Relaxed structures from a DFT study of W on Si's site at the C core of the basal 90° Shockley partial in SiC (P63mc)

They can include metastable forms and reference structures, such as a clean host or a free molecule. Learned potentials proposed many of the starting structures, and made any amorphous part.

The defect in the dipole's cell (C448Si447W, net moment 2 μB), relaxed in r2SCAN:
896
Lattice="19.5304 -20.1947 -1.4829 17.7455 20.1947 1.5496 0 0 12.3107" pbc="T T T"
C 7.007 -2.982 -0.086
Si 5.328 -2.257 -0.105
C 19.096 -17.971 -0.039
Si 20.892 -17.346 -0.04
C 20.979 -15.452 -0.015
C 15.687 -15.424 -0.017
Si 17.461 -14.801 -0.011
Si 22.772 -14.827 -0.009
C 17.498 -12.908 0.011
C 22.813 -12.921 0.02
Si 15.736 -12.276 0.013
Si 21.04 -12.286 0.019
Si 26.385 -12.307 0.042
C 10.429 -10.415 0.024
C 15.736 -10.396 0.033
C 21.051 -10.391 0.039
Si 13.963 -9.779 0.033
Si 19.272 -9.76 0.04
Si 24.617 -9.745 0.048
C 8.648 -7.951 0.006
Si 10.42 -7.356 0.039
C 31.811 -5.316 0.026
Si 6.932 -4.855 -0.033
Si 28.179 -4.574 0.036
C 33.733 -2.811 -0.01
C 28.169 -2.601 0.001
Si 31.965 -2.149 -0.025
C 26.397 -10.391 0.05
C 13.941 -7.9 0.053
C 19.25 -7.863 0.061
C 24.615 -7.828 0.065
C 29.973 -7.822 0.051
Si 15.697 -7.259 0.061
Si 21.022 -7.23 0.067
Si 26.399 -7.176 0.066
C 10.411 -5.507 0.065
C 15.645 -5.375 0.087
C 20.969 -5.339 0.089
C 26.383 -5.255 0.081
Si 12.139 -4.819 0.087
Si 17.393 -4.728 0.092
Si 22.738 -4.692 0.096
C 12.083 -2.934 0.136
C 17.28 -2.835 0.117
C 22.622 -2.799 0.126
Si 15.485 -2.22 0.127
Si 20.795 -2.187 0.121
Si 26.226 -2.075 0.133
C 20.58 -0.304 0.141
Si 18.775 0.323 0.132
Si 10.317 -2.411 0.158
C 15.263 -0.335 0.155
Si 13.439 0.279 0.199
Si 24.049 0.37 0.197
C 25.843 -0.22 0.302
C 9.892 -0.58 0.456
C 8.297 -0.563 1.103
C 29.62 -0.194 1.301
C 4.428 -2.883 1.443
Si 7.884 -2.395 1.44
Si 2.705 -2.218 1.447
C 2.917 -0.322 1.405
Si 4.739 0.287 1.359
Si 31.409 0.386 1.423
C 4.898 2.18 1.412
Si 6.727 2.764 1.415
Si 18.24 -17.333 1.503
C 23.652 -15.472 1.527
C 18.326 -15.441 1.524
Si 14.832 -14.776 1.526
Si 20.107 -14.812 1.529
C 14.856 -12.894 1.548
Si 7.766 -7.35 1.538
C 7.779 -5.494 1.521
C 30.997 -2.758 1.528
Si 34.666 -2.185 1.522
Si 29.208 -2.05 1.499
C 34.875 -0.292 1.485
Si 36.678 0.332 1.496
C 31.584 2.275 1.496
Si 33.358 2.882 1.509
Si 28.167 3.021 1.525
C 6.812 4.677 1.486
C 28.179 4.869 1.54
Si 29.948 5.451 1.538
C 8.631 7.236 1.546
C 12.208 9.783 1.549
Si 10.43 10.442 1.543
C 15.799 12.31 1.529
C 21.099 12.283 1.533
Si 17.583 12.931 1.526
Si 22.871 12.885 1.534
Si 12.242 12.976 1.527
C 17.642 14.824 1.504
C 22.906 14.761 1.509
Si 14.097 15.486 1.501
Si 19.432 15.451 1.498
C 19.549 17.347 1.465
Si 17.806 17.995 1.466
C 20.15 -12.913 1.553
C 25.487 -12.942 1.574
Si 13.091 -12.271 1.55
Si 18.382 -12.283 1.554
Si 23.711 -12.294 1.565
C 13.088 -10.405 1.568
C 18.388 -10.394 1.575
C 23.724 -10.388 1.582
Si 11.313 -9.806 1.566
Si 16.613 -9.765 1.576
Si 21.941 -9.754 1.582
Si 27.291 -9.744 1.593
C 11.302 -7.944 1.578
C 16.588 -7.875 1.597
C 21.927 -7.85 1.602
C 27.296 -7.816 1.601
Si 13.054 -7.298 1.594
Si 18.352 -7.243 1.603
Si 23.706 -7.208 1.607
Si 29.079 -7.169 1.589
C 13.019 -5.423 1.622
C 18.296 -5.355 1.627
C 23.665 -5.309 1.628
C 29.092 -5.234 1.576
Si 9.541 -4.916 1.605
Si 14.754 -4.754 1.631
Si 20.055 -4.714 1.633
Si 30.923 -4.659 1.562
Si 25.445 -4.645 1.631
C 10.58 2.063 1.569
C 21.254 2.229 1.648
C 26.431 2.39 1.639
Si 12.344 2.778 1.637
Si 17.71 2.838 1.642
Si 22.99 2.877 1.646
C 12.248 4.679 1.603
C 17.621 4.727 1.612
C 22.924 4.761 1.611
Si 8.619 5.307 1.55
Si 14.03 5.337 1.603
Si 19.384 5.366 1.608
Si 24.666 5.432 1.596
C 13.997 7.243 1.578
C 19.342 7.258 1.583
C 24.644 7.301 1.578
C 29.954 7.321 1.558
Si 12.208 7.871 1.569
Si 17.562 7.881 1.579
Si 22.871 7.894 1.579
Si 28.18 7.922 1.562
C 17.551 9.772 1.557
C 22.857 9.766 1.563
Si 15.777 10.408 1.55
Si 21.089 10.396 1.556
Si 26.397 10.38 1.566
C 9.555 -3.084 1.673
C 14.655 -2.861 1.664
C 19.936 -2.821 1.657
C 25.352 -2.745 1.669
Si 12.873 -2.264 1.684
Si 18.129 -2.202 1.658
Si 23.488 -2.156 1.67
C 17.926 -0.317 1.672
C 23.222 -0.279 1.722
Si 16.114 0.308 1.685
Si 21.422 0.338 1.684
C 15.949 2.202 1.652
C 12.591 -0.382 1.766
Si 10.73 0.174 1.881
Si 26.624 0.545 1.883
Si 7.431 0.178 2.742
Si 28.832 0.549 2.805
C 5.583 -0.385 2.873
C 7.52 2.052 2.944
C 19.096 -17.97 3.04
Si 20.892 -17.346 3.04
Si 6.932 -4.853 3.045
C 7.003 -2.98 2.993
Si 5.316 -2.268 2.973
C 32.234 -0.263 2.975
Si 2.063 0.319 2.956
Si 34.032 0.349 3.019
C 2.227 2.211 2.978
C 34.201 2.239 3.045
C 29.008 2.395 3.041
Si 4.038 2.825 2.971
Si 30.766 2.944 3.043
Si 5.926 5.334 3.028
C 14.974 14.841 3.044
C 20.286 14.805 3.043
Si 22.066 15.418 3.038
Si 16.776 15.465 3.038
C 16.892 17.362 3.012
C 20.98 -15.452 3.064
C 15.687 -15.424 3.061
Si 17.461 -14.801 3.066
Si 22.772 -14.827 3.07
C 17.498 -12.908 3.089
C 22.813 -12.921 3.097
Si 15.736 -12.276 3.091
Si 21.04 -12.286 3.096
Si 26.385 -12.308 3.123
C 10.429 -10.415 3.102
C 15.736 -10.396 3.11
C 21.051 -10.391 3.117
C 26.397 -10.391 3.128
Si 13.963 -9.779 3.111
Si 19.272 -9.76 3.118
Si 24.618 -9.745 3.126
C 8.648 -7.951 3.083
C 13.941 -7.9 3.13
C 19.25 -7.863 3.139
C 24.615 -7.829 3.142
C 29.973 -7.822 3.129
Si 10.42 -7.356 3.116
Si 15.697 -7.26 3.139
Si 21.022 -7.23 3.144
Si 26.399 -7.176 3.144
C 10.412 -5.506 3.141
C 31.812 -5.316 3.104
Si 28.179 -4.574 3.113
C 33.733 -2.811 3.068
C 28.169 -2.601 3.078
Si 31.965 -2.149 3.053
C 9.528 4.706 3.108
C 14.943 4.711 3.15
C 25.547 4.832 3.136
C 30.812 4.817 3.071
Si 11.331 5.312 3.13
Si 16.716 5.355 3.146
Si 22.034 5.382 3.146
Si 27.302 5.467 3.09
C 11.319 7.235 3.11
C 16.675 7.253 3.121
C 21.998 7.268 3.122
C 27.296 7.327 3.1
Si 9.53 7.868 3.094
Si 14.888 7.875 3.115
Si 20.222 7.884 3.119
Si 25.521 7.913 3.112
C 9.537 9.792 3.082
C 14.883 9.774 3.093
C 20.208 9.767 3.098
C 25.512 9.773 3.106
Si 13.106 10.419 3.086
Si 18.439 10.404 3.092
Si 23.738 10.386 3.099
C 13.126 12.331 3.069
C 18.456 12.299 3.069
C 23.739 12.259 3.079
Si 14.919 12.945 3.065
Si 20.233 12.917 3.067
C 15.646 -5.377 3.165
C 20.969 -5.339 3.167
C 26.383 -5.255 3.158
Si 12.138 -4.818 3.164
Si 17.394 -4.728 3.17
Si 22.738 -4.692 3.174
C 12.084 -2.931 3.214
C 17.281 -2.836 3.195
C 22.622 -2.799 3.204
Si 10.32 -2.397 3.238
Si 15.486 -2.221 3.206
Si 20.795 -2.187 3.199
Si 26.226 -2.075 3.21
C 15.264 -0.336 3.234
C 20.58 -0.304 3.218
Si 18.775 0.323 3.209
C 13.263 2.168 3.204
C 18.612 2.215 3.185
C 23.869 2.26 3.192
W 9.518 2.608 3.203
Si 15.034 2.818 3.187
Si 20.363 2.852 3.181
Si 25.572 2.971 3.175
C 20.28 4.738 3.152
Si 13.439 0.275 3.281
Si 24.049 0.37 3.275
C 25.843 -0.22 3.379
C 9.894 -0.545 3.551
C 8.301 -0.552 4.17
C 29.62 -0.194 4.379
Si 4.742 0.287 4.442
C 4.429 -2.882 4.527
Si 7.886 -2.389 4.518
Si 2.706 -2.217 4.527
C 2.918 -0.321 4.488
Si 31.409 0.386 4.5
C 4.903 2.18 4.513
Si 6.733 2.766 4.511
C 19.549 17.347 4.544
Si 17.806 17.994 4.545
C 17.999 19.89 4.518
Si 18.24 -17.333 4.581
C 23.651 -15.471 4.606
C 18.325 -15.441 4.602
Si 14.832 -14.776 4.604
Si 20.107 -14.812 4.606
C 14.856 -12.894 4.626
C 20.149 -12.913 4.63
Si 13.091 -12.271 4.628
Si 18.382 -12.283 4.632
Si 23.71 -12.294 4.643
C 13.088 -10.405 4.645
Si 11.313 -9.806 4.644
Si 7.767 -7.35 4.616
C 7.779 -5.493 4.598
Si 30.923 -4.659 4.64
C 30.997 -2.758 4.605
Si 34.666 -2.185 4.6
Si 29.208 -2.05 4.577
C 34.875 -0.292 4.563
Si 36.678 0.332 4.575
C 31.584 2.275 4.574
Si 33.357 2.882 4.587
Si 28.167 3.021 4.602
C 6.813 4.677 4.566
C 28.179 4.869 4.618
Si 8.621 5.303 4.639
Si 29.948 5.451 4.615
C 8.631 7.235 4.638
C 29.954 7.321 4.636
Si 12.208 7.87 4.648
Si 28.18 7.922 4.64
C 12.208 9.783 4.629
C 17.551 9.771 4.634
C 22.857 9.767 4.64
Si 10.43 10.441 4.621
Si 15.777 10.408 4.628
Si 21.089 10.397 4.633
Si 26.398 10.381 4.643
C 15.799 12.31 4.607
C 21.099 12.283 4.611
Si 17.583 12.931 4.604
Si 22.87 12.886 4.612
Si 12.242 12.976 4.605
C 17.642 14.824 4.582
C 22.906 14.762 4.588
Si 19.432 15.45 4.577
Si 14.097 15.486 4.579
C 25.485 -12.944 4.653
C 18.388 -10.394 4.652
C 23.724 -10.388 4.66
Si 16.613 -9.765 4.654
Si 21.941 -9.754 4.66
Si 27.291 -9.744 4.671
C 11.302 -7.944 4.655
C 16.588 -7.875 4.675
C 21.928 -7.85 4.68
C 27.296 -7.816 4.679
Si 13.054 -7.298 4.671
Si 18.352 -7.243 4.681
Si 23.706 -7.209 4.685
Si 29.079 -7.169 4.667
C 13.02 -5.424 4.699
C 18.296 -5.356 4.705
C 23.665 -5.31 4.706
C 29.092 -5.234 4.654
Si 9.542 -4.914 4.68
Si 14.755 -4.755 4.709
Si 20.055 -4.714 4.71
Si 25.445 -4.645 4.709
C 9.556 -3.08 4.746
C 14.659 -2.865 4.742
C 19.937 -2.821 4.735
C 25.352 -2.745 4.746
Si 18.129 -2.202 4.736
Si 23.488 -2.156 4.748
C 15.951 2.201 4.732
C 21.254 2.229 4.725
C 26.431 2.39 4.716
Si 17.711 2.838 4.72
Si 22.99 2.877 4.724
C 12.247 4.673 4.683
C 17.621 4.727 4.69
C 22.924 4.761 4.689
Si 14.029 5.335 4.682
Si 19.384 5.366 4.686
Si 24.666 5.432 4.674
C 13.997 7.242 4.657
C 19.342 7.258 4.661
C 24.644 7.301 4.655
Si 17.562 7.881 4.657
Si 22.871 7.895 4.657
Si 12.878 -2.27 4.764
C 12.601 -0.395 4.85
C 17.927 -0.317 4.75
C 23.222 -0.279 4.8
Si 16.116 0.308 4.764
Si 21.422 0.338 4.761
Si 12.354 2.769 4.754
C 10.621 2.03 4.865
Si 10.745 0.154 5.015
Si 26.624 0.545 4.961
Si 7.491 0.206 5.817
C 5.615 -0.361 5.949
Si 28.832 0.549 5.883
Si 5.329 -2.256 6.05
Si 2.064 0.32 6.035
C 7.691 2.107 6.029
C 19.096 -17.97 6.118
Si 20.892 -17.345 6.118
C 20.979 -15.45 6.142
C 15.687 -15.424 6.138
Si 17.46 -14.801 6.144
Si 22.772 -14.826 6.148
Si 6.933 -4.853 6.122
C 7.008 -2.98 6.07
C 33.733 -2.811 6.146
Si 31.965 -2.149 6.13
C 32.234 -0.262 6.053
Si 34.032 0.349 6.097
C 2.227 2.212 6.06
C 34.201 2.239 6.123
C 29.008 2.395 6.119
Si 4.037 2.826 6.056
Si 30.766 2.944 6.12
C 30.812 4.817 6.148
Si 5.925 5.334 6.107
C 13.127 12.331 6.147
C 18.457 12.299 6.147
Si 14.919 12.945 6.142
Si 20.233 12.917 6.145
C 14.974 14.841 6.121
C 20.286 14.805 6.121
Si 22.066 15.418 6.119
Si 16.776 15.465 6.116
C 16.892 17.363 6.09
C 17.498 -12.907 6.166
C 22.812 -12.92 6.176
Si 15.735 -12.276 6.168
Si 21.04 -12.286 6.174
Si 26.388 -12.313 6.199
C 10.429 -10.415 6.179
C 15.736 -10.396 6.188
C 21.051 -10.39 6.194
C 26.399 -10.395 6.206
Si 13.963 -9.779 6.189
Si 19.272 -9.76 6.196
Si 24.619 -9.747 6.203
C 8.648 -7.951 6.161
C 13.941 -7.9 6.208
C 19.25 -7.863 6.217
C 24.615 -7.83 6.22
C 29.973 -7.822 6.207
Si 10.42 -7.356 6.193
Si 15.697 -7.26 6.217
Si 21.022 -7.231 6.222
Si 26.399 -7.176 6.221
C 10.411 -5.507 6.218
C 15.646 -5.376 6.244
C 20.969 -5.339 6.244
C 26.383 -5.255 6.236
C 31.812 -5.315 6.181
Si 12.139 -4.821 6.243
Si 17.394 -4.728 6.248
Si 28.179 -4.574 6.191
C 28.169 -2.601 6.156
C 9.533 4.628 6.194
C 14.945 4.711 6.229
C 20.28 4.738 6.23
C 25.547 4.832 6.214
Si 11.325 5.298 6.209
Si 16.717 5.355 6.224
Si 22.034 5.382 6.224
Si 27.302 5.467 6.168
C 11.312 7.223 6.187
C 16.675 7.253 6.199
C 21.998 7.268 6.2
C 27.296 7.327 6.177
Si 9.531 7.872 6.173
Si 14.888 7.874 6.193
Si 20.222 7.884 6.197
Si 25.521 7.913 6.19
C 9.538 9.794 6.161
C 14.883 9.774 6.171
C 20.208 9.767 6.176
C 25.512 9.773 6.183
Si 13.106 10.419 6.165
Si 18.439 10.404 6.17
Si 23.738 10.386 6.176
C 23.739 12.259 6.156
Si 22.738 -4.693 6.251
C 12.085 -2.937 6.292
C 17.281 -2.836 6.274
C 22.622 -2.799 6.282
Si 10.32 -2.417 6.322
Si 15.487 -2.221 6.284
Si 20.795 -2.187 6.277
Si 26.226 -2.075 6.288
C 15.268 -0.336 6.313
C 20.581 -0.304 6.296
Si 18.776 0.323 6.288
C 13.285 2.169 6.298
C 18.613 2.215 6.264
C 23.87 2.26 6.269
Si 9.564 2.694 6.25
Si 15.044 2.82 6.273
Si 20.363 2.852 6.259
Si 25.572 2.971 6.253
Si 13.445 0.275 6.362
Si 24.049 0.37 6.352
C 25.843 -0.22 6.457
C 9.899 -0.589 6.627
C 8.31 -0.561 7.252
C 29.619 -0.194 7.457
Si 4.756 0.292 7.516
C 4.434 -2.876 7.601
Si 7.887 -2.394 7.597
Si 2.71 -2.214 7.603
C 2.927 -0.319 7.563
C 34.875 -0.291 7.641
Si 31.409 0.386 7.578
C 4.935 2.184 7.579
Si 6.778 2.77 7.586
C 6.82 4.678 7.644
C 19.549 17.348 7.623
Si 17.806 17.995 7.623
C 18 19.891 7.597
Si 18.238 -17.332 7.658
C 23.654 -15.47 7.682
C 18.325 -15.441 7.679
Si 14.832 -14.776 7.681
Si 20.106 -14.811 7.684
C 14.856 -12.894 7.704
C 20.149 -12.912 7.708
C 25.487 -12.944 7.729
Si 13.091 -12.271 7.706
Si 18.381 -12.282 7.709
Si 23.711 -12.294 7.72
C 13.088 -10.405 7.723
C 18.388 -10.394 7.73
C 23.724 -10.388 7.738
Si 11.313 -9.806 7.721
Si 16.613 -9.765 7.732
Si 21.941 -9.754 7.738
Si 27.291 -9.745 7.748
C 11.302 -7.945 7.733
Si 7.766 -7.352 7.693
Si 13.054 -7.299 7.749
Si 29.079 -7.168 7.744
C 7.777 -5.497 7.676
C 29.092 -5.234 7.731
Si 30.923 -4.659 7.717
C 30.997 -2.758 7.683
Si 34.666 -2.185 7.678
Si 29.207 -2.05 7.654
Si 36.678 0.333 7.653
C 31.584 2.275 7.651
Si 33.357 2.882 7.664
Si 28.167 3.021 7.68
C 28.179 4.869 7.695
Si 8.628 5.29 7.714
Si 29.948 5.451 7.693
C 8.636 7.222 7.71
C 13.994 7.24 7.734
C 19.342 7.259 7.739
C 24.645 7.301 7.733
C 29.954 7.321 7.713
Si 12.206 7.865 7.724
Si 17.562 7.88 7.735
Si 22.871 7.895 7.735
Si 28.18 7.922 7.717
C 12.207 9.78 7.705
C 17.552 9.771 7.712
C 22.857 9.766 7.718
Si 10.431 10.442 7.698
Si 15.777 10.408 7.706
Si 21.089 10.397 7.711
Si 26.397 10.38 7.721
C 15.8 12.31 7.685
C 21.099 12.283 7.688
Si 17.584 12.931 7.682
Si 22.871 12.886 7.69
Si 12.242 12.976 7.683
C 17.642 14.824 7.659
C 22.907 14.762 7.666
Si 14.097 15.486 7.657
Si 19.432 15.451 7.655
C 16.588 -7.875 7.753
C 21.928 -7.85 7.757
C 27.296 -7.817 7.756
Si 18.352 -7.243 7.759
Si 23.707 -7.209 7.762
C 13.02 -5.425 7.777
C 18.296 -5.355 7.783
C 23.665 -5.31 7.783
Si 9.54 -4.922 7.76
Si 14.753 -4.753 7.787
Si 20.055 -4.714 7.788
Si 25.445 -4.645 7.786
C 9.553 -3.094 7.828
C 14.654 -2.86 7.82
C 19.937 -2.821 7.813
C 25.352 -2.745 7.824
Si 12.87 -2.262 7.841
Si 18.129 -2.202 7.814
Si 23.488 -2.156 7.825
C 17.928 -0.317 7.829
Si 16.117 0.308 7.843
Si 21.423 0.338 7.839
C 10.518 2.082 7.832
C 15.956 2.202 7.814
C 21.254 2.229 7.803
C 26.431 2.39 7.794
Si 12.316 2.767 7.81
Si 17.713 2.838 7.801
Si 22.991 2.877 7.802
C 12.242 4.671 7.76
C 17.621 4.727 7.768
C 22.924 4.761 7.766
Si 14.026 5.331 7.759
Si 19.385 5.366 7.764
Si 24.666 5.432 7.751
C 12.583 -0.378 7.924
C 23.222 -0.279 7.877
Si 26.624 0.545 8.039
Si 10.708 0.182 8.059
Si 7.492 0.205 8.9
C 5.618 -0.36 9.027
Si 28.832 0.549 8.961
C 7.008 -2.981 9.149
Si 5.33 -2.254 9.128
C 32.234 -0.263 9.13
Si 2.068 0.321 9.11
C 7.684 2.105 9.117
C 2.235 2.213 9.132
Si 4.051 2.827 9.126
C 19.095 -17.97 9.193
Si 20.891 -17.345 9.191
C 20.979 -15.451 9.217
C 15.687 -15.424 9.216
Si 17.46 -14.801 9.222
Si 22.772 -14.825 9.224
C 17.498 -12.908 9.244
Si 15.735 -12.276 9.246
C 8.648 -7.952 9.238
Si 6.933 -4.854 9.2
C 33.733 -2.811 9.223
C 28.169 -2.601 9.234
Si 31.965 -2.149 9.208
Si 34.031 0.349 9.174
C 34.2 2.239 9.2
C 29.008 2.395 9.197
Si 30.766 2.944 9.198
C 30.812 4.817 9.226
Si 5.928 5.334 9.185
Si 27.302 5.467 9.246
Si 9.531 7.868 9.248
C 9.538 9.791 9.237
C 14.883 9.773 9.248
Si 13.106 10.418 9.241
Si 18.439 10.404 9.247
C 13.126 12.33 9.224
C 18.457 12.3 9.224
C 23.739 12.258 9.234
Si 14.919 12.945 9.22
Si 20.234 12.918 9.223
C 14.974 14.841 9.199
C 20.287 14.807 9.198
Si 22.068 15.421 9.195
Si 16.776 15.465 9.194
C 16.892 17.363 9.168
C 22.812 -12.92 9.252
Si 21.039 -12.286 9.251
Si 26.387 -12.312 9.276
C 10.429 -10.415 9.257
C 15.735 -10.396 9.266
C 21.051 -10.39 9.272
C 26.398 -10.394 9.283
Si 13.963 -9.779 9.266
Si 19.272 -9.76 9.273
Si 24.618 -9.746 9.281
C 13.941 -7.9 9.286
C 19.25 -7.863 9.294
C 24.615 -7.829 9.298
C 29.973 -7.822 9.283
Si 10.42 -7.358 9.272
Si 15.696 -7.259 9.295
Si 21.022 -7.23 9.3
Si 26.399 -7.176 9.299
C 10.412 -5.51 9.297
C 15.645 -5.375 9.321
C 20.969 -5.339 9.322
C 26.383 -5.255 9.314
C 31.811 -5.316 9.259
Si 12.139 -4.82 9.32
Si 17.393 -4.728 9.326
Si 22.738 -4.693 9.329
Si 28.179 -4.574 9.269
C 18.616 2.215 9.342
C 23.87 2.26 9.347
Si 9.545 2.694 9.302
Si 15.03 2.818 9.343
Si 20.365 2.852 9.337
Si 25.572 2.971 9.331
C 9.528 4.628 9.272
C 14.941 4.71 9.305
C 20.281 4.738 9.307
C 25.547 4.832 9.291
Si 11.323 5.297 9.288
Si 16.715 5.354 9.301
Si 22.035 5.382 9.301
C 11.312 7.221 9.265
C 16.674 7.252 9.276
C 21.998 7.268 9.277
C 27.296 7.327 9.255
Si 14.887 7.873 9.27
Si 20.222 7.884 9.274
Si 25.521 7.913 9.268
C 20.208 9.768 9.253
C 25.512 9.773 9.261
Si 23.738 10.385 9.254
C 12.083 -2.934 9.369
C 17.279 -2.835 9.351
C 22.622 -2.799 9.36
Si 10.318 -2.411 9.394
Si 15.484 -2.219 9.361
Si 20.796 -2.187 9.354
Si 26.226 -2.075 9.366
C 15.261 -0.334 9.389
C 20.581 -0.304 9.374
Si 13.433 0.279 9.436
Si 18.777 0.323 9.365
Si 24.049 0.37 9.43
C 13.255 2.17 9.36
C 25.843 -0.22 9.535
C 9.897 -0.577 9.692
C 8.307 -0.559 10.334
C 29.619 -0.194 10.534
C 2.926 -0.319 10.64
Si 4.754 0.292 10.594
Si 18.24 -17.333 10.735
C 4.433 -2.877 10.678
Si 7.887 -2.393 10.675
Si 2.709 -2.215 10.681
Si 29.207 -2.05 10.732
C 34.875 -0.292 10.718
Si 36.678 0.333 10.728
Si 31.409 0.386 10.656
C 4.931 2.184 10.656
C 31.584 2.275 10.729
Si 6.772 2.769 10.663
Si 33.357 2.882 10.742
C 6.818 4.678 10.722
C 17.643 14.824 10.737
C 22.907 14.763 10.743
Si 14.097 15.486 10.734
Si 19.433 15.451 10.732
C 19.551 17.349 10.7
Si 17.807 17.995 10.7
C 18.002 19.891 10.673
C 23.65 -15.471 10.757
C 18.325 -15.441 10.757
Si 14.832 -14.776 10.759
Si 20.107 -14.812 10.761
C 14.856 -12.894 10.781
C 20.149 -12.913 10.786
C 25.485 -12.942 10.806
Si 13.091 -12.271 10.783
Si 18.382 -12.283 10.787
Si 23.71 -12.293 10.797
C 13.088 -10.405 10.801
C 18.388 -10.394 10.808
C 23.724 -10.388 10.815
Si 11.313 -9.806 10.799
Si 16.613 -9.765 10.809
Si 21.941 -9.754 10.815
Si 27.291 -9.744 10.826
C 11.302 -7.945 10.811
C 16.588 -7.875 10.83
C 21.928 -7.85 10.835
C 27.296 -7.816 10.834
Si 7.766 -7.352 10.771
Si 13.054 -7.298 10.827
Si 18.352 -7.243 10.836
Si 23.706 -7.208 10.84
Si 29.079 -7.169 10.822
C 7.778 -5.496 10.754
C 29.092 -5.234 10.809
Si 9.54 -4.92 10.837
Si 30.923 -4.659 10.795
C 30.997 -2.758 10.761
Si 34.666 -2.185 10.755
Si 28.167 3.021 10.758
C 12.241 4.673 10.838
C 17.621 4.727 10.845
C 22.924 4.761 10.844
C 28.179 4.869 10.773
Si 8.625 5.293 10.789
Si 14.026 5.332 10.837
Si 19.385 5.366 10.841
Si 24.666 5.432 10.829
Si 29.948 5.451 10.771
C 8.635 7.224 10.785
C 13.994 7.24 10.812
C 19.342 7.258 10.816
C 24.645 7.301 10.811
C 29.954 7.32 10.791
Si 12.206 7.866 10.802
Si 17.562 7.88 10.811
Si 22.871 7.894 10.812
Si 28.18 7.922 10.795
C 12.207 9.78 10.783
C 17.552 9.772 10.79
C 22.857 9.766 10.796
Si 10.43 10.442 10.775
Si 15.777 10.408 10.783
Si 21.089 10.397 10.789
Si 26.397 10.38 10.799
C 15.8 12.31 10.762
C 21.099 12.283 10.766
Si 17.584 12.932 10.759
Si 22.871 12.886 10.768
Si 12.242 12.976 10.76
C 13.019 -5.424 10.855
C 18.296 -5.355 10.86
C 23.665 -5.31 10.861
Si 14.752 -4.752 10.864
Si 20.055 -4.714 10.866
Si 25.445 -4.645 10.864
C 9.554 -3.09 10.903
C 14.652 -2.859 10.898
C 19.936 -2.821 10.89
C 25.352 -2.745 10.902
Si 12.868 -2.26 10.918
Si 18.129 -2.202 10.891
Si 23.488 -2.156 10.903
C 17.926 -0.317 10.905
Si 16.114 0.309 10.918
Si 21.423 0.338 10.917
C 10.512 2.086 10.877
C 15.952 2.202 10.883
C 21.255 2.229 10.881
C 26.431 2.39 10.872
Si 12.311 2.77 10.883
Si 17.712 2.838 10.874
Si 22.991 2.877 10.88
C 12.579 -0.376 11.002
C 23.222 -0.279 10.955
Si 10.704 0.186 11.13
Si 26.624 0.545 11.116
Si 7.487 0.206 11.98
Si 28.832 0.549 12.038
C 5.613 -0.362 12.106
C 32.234 -0.262 12.208
Si 2.063 0.32 12.186
C 7.677 2.106 12.194
C 2.224 2.212 12.206
Si 4.034 2.826 12.197
C 16.892 17.363 12.244
Si 34.032 0.349 12.252
C 34.201 2.239 12.278
C 29.008 2.395 12.275
Si 30.766 2.944 12.276
C 9.527 4.636 12.346
C 30.812 4.817 12.304
Si 5.924 5.335 12.261
Si 27.302 5.467 12.323
C 11.311 7.224 12.344
C 27.296 7.327 12.333
Si 9.53 7.873 12.324
Si 14.888 7.875 12.347
Si 25.521 7.913 12.346
C 9.538 9.794 12.314
C 14.883 9.774 12.325
C 20.208 9.767 12.331
C 25.512 9.773 12.339
Si 13.106 10.419 12.318
Si 18.439 10.404 12.325
Si 23.738 10.385 12.331
C 13.126 12.331 12.301
C 18.457 12.299 12.302
C 23.739 12.258 12.312
Si 14.919 12.945 12.297
Si 20.233 12.918 12.3
C 14.974 14.841 12.276
C 20.287 14.807 12.276
Si 22.068 15.421 12.273
Si 16.776 15.465 12.271
C 13.273 2.172 12.425
C 18.613 2.215 12.418
C 23.87 2.26 12.425
Si 9.54 2.708 12.352
Si 15.038 2.82 12.414
Si 20.363 2.852 12.414
Si 25.572 2.971 12.409
C 14.944 4.712 12.382
C 20.28 4.738 12.385
C 25.547 4.832 12.369
Si 11.324 5.3 12.366
Si 16.717 5.355 12.378
Si 22.034 5.382 12.379
C 16.675 7.253 12.353
C 21.998 7.268 12.355
Si 20.222 7.884 12.352
C 17.999 19.89 13.749
